{"formula": "ZnTiO3", "sg": "Cmc21", "experimental value": "ZnTiO3 (R-3): band gap = 3.06 eV", "xc": "DFT-HSE06", "computed band-gap energy [eV]": 4.08}
{"formula": "cubic YLaPdCu", "sg": "F-43m", "xc": "optB88-vdW", "average volume per atom [Å³ per atom]": 23.0}